First-principles data

HSEsol predicts that LiTl2GaF6 (11-20) [P-3m1] (film 11.7 angstroms in thickness) has a calculated minimum vertical band gap of 6.035 eV.